DFT results

formula	space group	case	functional	E_vac − E_CBM [eV]
AlRhO3	P63/mmc	(10-11) surface, ending in half a plane of Rh over 2 O, from the bulk band edges	HSE06	2.70